formula & symmetry & system & functional & remark & result & measured \\
\hline
zinc-blende MgSe & F-43m, #216 & biaxial ε∥ = +2.4%, (111) plane & DFT (r2SCAN) & - & lowest optical phonon at the zone centre (negative if imaginary) 258.0 cm⁻¹; mean electronic relative permittivity 4.247; long-wavelength refractive index (mean over directions) 2.061; birefringence (extraordinary less ordinary index) -0.011 & unstrained MgSe (phase not stated): refractive index 2.42 (at 589 nm); unstrained MgSe (rock-salt, Fm-3m): electronic permittivity 5.95 \\
AlGa3P3N & Pm, #6 & - & MACE-MPA-0 (machine-learned potential) & - & longitudinal speed of sound in a polycrystal 5.866 km/s; transverse speed of sound in a polycrystal 3.273 km/s; elastic Debye temperature 414.0 K & - \\
GaN & - & - & GW (G0W0 from HSE06) & - & computed band gap 3.6 eV & band gap 3.4 eV (2H) \\
Al2InNP2 & Imm2, #44 & - & DFT (LDA) & - & electron effective mass 0.16 m_e & - \\
Al2SiGeP2 & Cm & - & hybrid DFT (HSE06) & - & computed band gap 1.4 eV & - \\
Cu2IrFe & P4mm, #99 & - & r2SCAN+rVV10 & not the ground state & volume 12 Å³/atom & - \\
In2Ag2Sb & P-3m1, #164 & - & r2SCAN+rVV10 & - & volume 24 Å³/atom & - \\
ZnSe & P3m1, #156 & biaxial ε∥ = +2%, (0001) plane & DFT-PBEsol & doubtful & static dielectric constant 11 & unstrained ZnSe (zincblende, F-43m): static permittivity 9.2 \\
Sn2Ca4Se7S & Pm, #6 & - & DFT (r2SCAN) & - & volume 26 Å³/atom & - \\
ordered SnS1.25Te0.75 & P3m1, #156 & - & DFT (LDA) & - & density of states within about 0.4 eV of the Fermi level 0.390 states/eV per atom & - \\
LiRbGeF6 & P312, #149 & constrained to the CsLiGeF6 lattice & hybrid DFT (HSE06) & - & computed band gap 8.3 eV & - \\
Pb4SSe2Te & R3m, #160 & +3% biaxial strain in (11-20), no Poisson relaxation & r2SCANh & - & computed band gap 1.3 eV & - \\
LaSi2NbO8 & I-4m2, #119 & - & DFT (r2SCAN) & - & volume 12 Å³/atom & - \\
rutile VO2 & P4_2/mnm, #136 & under uniaxial strain of -1% in the [110] direction & hybrid DFT (HSE06) & - & magnetic moment 0.3 μB/atom & - \\
GaIn3Se3S & Cm, #8 & under uniaxial strain of +1.5% in the [001] direction & SevenNet-0+D3(BJ) (machine-learned potential) & - & lowest optical phonon at the zone centre (negative if imaginary) 30.63 cm⁻¹ & - \\
ordered Ga0.5Al0.5N & P4/mmm, #123 & under uniaxial strain of +1.5% in the [100] direction & hybrid DFT (HSE06) & - & computed band gap 2.5 eV & - \\